At the transition-state theory on rev-vdW-DF2//r2SCAN+rVV10 level, the reaction C5H13O3Si* + H* → C5H14O3Si at a full inhibitor layer of trimethoxy(propyl)silane (bound by Si(nPr)(OMe)3 + H* → SiC5H13O2* + CH4O; 2.5 per nm²) on amorphous HfO2 with 6.7×10¹⁴ OH/cm² (1.19 nm² surface unit cell) (remark: r2SCAN+rVV10 missed its lab check on layers' densities and losses; one patch of a glass that a learned potential made) shows an Ea for desorption of the gaseous product (Arrhenius, 250 °C) of 0.84 eV and a log10(k_des/s⁻¹) of the gaseous product at 250 °C of 11.9. According to DFT-HSE06, a C-for-O substitution (C_O) in monoclinic ZrO2 (charge +1, spin 1/2, on the O site with 3 Zr at a mean 2.09 Å, about C1 symmetry, nucleus: Zr with 6 O at 2.05 to 2.30 Å and 1 C at 2.50 Å, 2.5 Å from the atom with the most spin) (remark: this charge is never the stable one; the isotropic part is numerically unsure by about 3 MHz; the isotropic part lacks core polarization) has a ⁹¹Zr hyperfine interaction tensor eigenvalue closest to zero of -49.1 MHz, an A(⁹¹Zr) principal value (middle in magnitude) of -49.9 MHz and an A(⁹¹Zr) principal value (largest in magnitude) of -78.1 MHz. At the r2SCAN+rVV10 + harmonic transition-state theory on rescaled r2SCAN geometries and vibrations level, C diffusing interstitially in RuAl in Pm-3m (remark: not checked against measurements) shows a log10 of the diffusion coefficient in m²/s at 100 °C of -29.7, a log10 of the diffusion coefficient in m²/s at 400 °C of -19.2, a log10 of the diffusion coefficient in m²/s at 800 °C of -14.3, an activation energy for diffusion from the Arrhenius slope at 400 °C of 1.76 eV and a log10 D0 (D0 in m²/s, T = 400 °C) of -6.1. At the HSE06 on r2SCAN geometries level, an O atom (bonded to 2 Ga and 1 Zn; to 2 Ga and 2 Zn without the defect; 3.34 Å from the defect) at interstitial H (charge -1; as a hydroxyl; nearest metals Ga at 2.3 Å, Ga at 2.4 Å, Ga at 2.4 Å, Ga at 2.9 Å and Ga at 3.0 Å) in amorphous Ga-Zn mixed oxide with a molar Ga-to-Zn ratio of 5:1 (remark: such values missed their lab check; a learned potential made the glass; metals trap two of the electrons, and in HSE06 such forms are almost never as stable as charge +1) shows a ¹⁷O QCC (C_Q) of -5.53 MHz. At the LC-ωPBE-D3(BJ)/SMD//B3LYP-D4 with no outer waters level, the aqueous conversion of [Fe(NH3)3(H2O)3]²⁺ (octahedral, quintet) to [Fe(NH3)3(H2O)3]²⁺ (octahedral, singlet) (remark: not checked against measurements) shows a standard Gibbs free energy change at 25 °C of 97.1 kJ mol⁻¹. According to optB88-vdW//rev-vdW-DF2, an adlayer of atomic Cl on Si/Ti-terminated Ti5Si3(0001) (1.44 nm² cell) (remark: not checked against measurements; the program warned about an electronic state) has an average formation energy per adsorbate with respect to Cl2 gas, 0.7 adsorbates/nm² of -3.68 eV. According to DFT (LDA), wurtzite AlN with Zn on 8.33% of the cation sites and Si on 8.33% of the cation sites ((0001) film at -2% biaxial strain, one quasi-random Al40Zn4Si4N48 cell) (remark: not checked against measurements) has a unit-cell dimension a of 3.022 Å and a unit-cell dimension along the c axis of 5.016 Å. According to r2SCAN on r2SCAN+rVV10 geometries, a surface W atom (bonded to 10 W, and to 2 C of the adsorbate; 0.1 Å below the adsorbate-free surface's top heavy atom) beside intact adsorbed Mo(CO)6 on W(110) (clean surface) (coverage 0.88 × 10¹⁴ cm⁻²) (remark: at best metastable, as a reacted form is lower) has a ground-state QTAIM charge of W of 0.37 e and an atoms-in-molecules (AIM) charge on W with the core vacancy present and its charge counted of -0.21 e. According to transition-state theory on ωB97M-V//PBE0-D3(BJ), the gas-phase reaction AsH2(NHtBu) → AsH2(NH2) + Me2C=CH2 (remark: not checked against measurements) has a lg(k∞/s⁻¹) at T = 200 °C of -18.2, a lg(k∞/s⁻¹) at T = 300 °C of -12.7 and a lg(k∞/s⁻¹) at T = 400 °C of -8.7. According to r2SCAN+rVV10, the reaction Si-O + HF → Si-F + H-O of one molecule with one Si-O bond in amorphous Zn2SiO4 (at one 1.63 Å bond picked as typical, with the attacked Si bonded to 4 O, and the leaving O to 1 Si and 2 Zn at angles of 122° and 129° to the bond) (remark: this method missed its lab check on reaction energies; a learned potential made the glass; other bonds change too; the search is unsure in glasses with a metal) has a reaction free energy (25 °C, 1 bar of each gas) of 0.05 eV, a reaction free energy (400 °C, 1 bar of each gas) of 0.64 eV and a reaction free energy (900 °C, 1 bar of each gas) of 1.41 eV. According to scalar-relativistic Hartree-Fock, an isolated pair of neutral Nb and Pt atoms (lowest electronic state found, relative to the separate atoms) (remark: not checked against measurements) has a potential energy of interaction with the atoms 0.35 Å apart of 10726.7 eV, a potential energy of interaction with the atoms 0.4 Å apart of 7372.2 eV, a potential energy of interaction with the atoms 0.45 Å apart of 5145.7 eV, a potential energy of interaction with the atoms 0.5 Å apart of 3643.6 eV, a potential energy of interaction with the atoms 0.6 Å apart of 1969.2 eV and a potential energy of interaction with the atoms 0.7 Å apart of 1141.1 eV. According to r2SCAN+rVV10, adsorbed HI on amorphous Al2O3 at an OH coverage of 7.2 groups per nm² (undissociated, 0.90 molecules/nm²) (remark: not checked against measurements; one small patch, and a learned potential made the glass; the surface is metastable, as it has a lower form; at best metastable, as a reacted form is lower in r2SCAN+rVV10) has an adsorption energy (negative if bound) of -0.47 eV.